RPBE on rescaled r2SCAN geometries run on iridium(IV) oxide [P4₂/mnm], C bound to the O vacancy, C surrounded by 3 Ir and 1 O, including the cost of creating the vacancy, relative to C in diamond and pure elemental O (remark: not checked against measurements) finished: E_sol (no ZPE) = 2.26 eV
RPBE on r2SCAN geometries run on an extra Nb atom in amorphous Zr41Si11N48, relaxed from the largest voids, mean over sites (remark: not checked against measurements; a learned potential made the glass; an estimate, as the glass settled further at some sites; the glass settled further at some sites) finished: solution energy relative to bulk Nb = 0.50 eV